Computed values

Calculations on Pd substituting for one Si atom at a depth of 2.5 Å in Si-terminated tetragonal WSi$_{2}$(112) with r2SCAN+rVV10 on rescaled rev-vdW-DF2 geometries (remark: the same calculation in rev-vdW-DF2 missed its lab check on pure metals) yield a Pd-for-Si substitution energy vs. solid palladium and silicon of 1.76 eV and a segregation energy relative to the equivalent site 4.4 Å below the surface (negative if this site is favored) of -0.44 eV.

Calculations on a single substitutional Rh impurity in the surface plane of Pt(111) with rev-vdW-DF2 (remark: this method missed its lab check on pure metals) yield a Rh-for-Pt substitution energy vs. solid rhodium and platinum of 0.33 eV and a segregation energy relative to the equivalent site 4.6 Å below the surface (negative if this site is favored) of 0.38 eV.